4H-SiC in P63mc, Cl on C's site next to Mg on Si's site, 4H polytype, charge 0, spin 1/2, on the hexagonal site of C and the quasi-cubic site of Si, about C1 symmetry, nucleus: C with 4 Si at 1.85 to 1.90 Å, 4.36 Å from the atom with the most spin by DD-PBE0 on HSE06 geometries => isotropic HFCC for ¹³C 28.2 MHz, dipolar ¹³C hyperfine coupling constant T (A∥ = a_iso + 2T) 1.03 MHz, spin density integrated over the atom's Voronoi cell 0.013 electrons
C in Fd-3m, Mg on C's site next to a vacancy of C, charge +1, spin 3/2, about C2h symmetry, nucleus: C with 4 C at 1.53 to 1.56 Å, 4.46 Å from the atom with the most spin, mean of 4 alike by r2SCAN on HSE06 geometries (remark: a state with opposed spins is lower; the ground state is unsure; in a test radical the isotropic part was over 25% off the all-electron value) => isotropic HFCC for ¹³C 5.72 MHz, dipolar ¹³C hyperfine coupling constant T (A∥ = a_iso + 2T) 0.87 MHz